DFT results

compound, space group, theory, "energy of mixing ΔE_mix (reference states: CdO and CdS, both in space group Fm-3m) [meV atom⁻¹]"
Cd2SO, P4/mmm, RPBE, 154.4